In3Ag2Co2Sb3 in P3m1, trigonal by HSE12s → calculated band gap 0.00 eV
SnPd2Cu in P4/mmm, tetragonal by HSE06 hybrid DFT → DOS within ~0.2 eV of E_F 0.352 states/eV per atom, Fermi-surface average of v_F 8.021 10⁵ m/s, G_H 46.53 GPa, Young's modulus (Voigt–Reuss–Hill average) 126.3 GPa, elastic modulus C11 188.7 GPa, elastic modulus C12 109.6 GPa
TaMoV2GeSi in Pm, monoclinic by r2SCAN meta-GGA → DOS within ~0.4 eV of E_F 0.521 states/eV per atom
Pb2GeTe4 in P2_1/m, monoclinic by r²SCAN+SOC → DOS within ~0.4 eV of E_F 0.246 states/eV per atom
Au3Ag4Co2In3 in P3m1, trigonal by r2SCAN meta-GGA → calculated band gap 0.00 eV
Cd5ZnS3Se3 in P3m1, trigonal, -2.25% (10-10) biaxial strain by HSE06@PBE → calculated band gap 1.51 eV
HfRh4In2Si in P4/mmm, tetragonal, +1% (001) biaxial strain by r2SCAN meta-GGA → (001) out-of-plane strain -1.315 %
Sc5Hf3C8 in R-3m, rhombohedral by DFT (PBEsol) (remark: without LO-TO splitting) → top zone-centre optical mode 613 cm-1
Hf2Ti2In in Pmmm, orthorhombic, -1% (001) biaxial strain by PET-OMAD-S (machine-learned potential) → E(ε) − E(0) 1.715 meV atom⁻¹, average in-plane normal stress (+ tensile, − compressive) -1.373 GPa
Mn2Ru4SiGe in P4/mmm, on the lattice of Mn2Co4SiGe by r2SCAN meta-GGA → DOS within ~0.2 eV of E_F 0.460 states/eV per atom, spin polarisation of the electronic states near the Fermi level 93.92 %, G_H 213.5 GPa, Young's modulus (Voigt–Reuss–Hill average) 559.0 GPa, elastic modulus C11 800.8 GPa, elastic modulus C12 278.0 GPa
Zn3STe2 in P1, triclinic by WC → effective mass of electrons 0.08 m₀
Ir3P2 in P-4m2, tetragonal by DFT (PBEsol) → formation energy from the elements -0.34 eV per atom